DFT results

1. two-dimensional CuInP2S6 monolayer of the CuInP2S6 type, strain: -2% biaxial, structure: nonpolar, lattice: as in the polar phase: LDA (remark: not checked against measurements) total energy minus that of the polar form 151.96 meV per 10-atom cell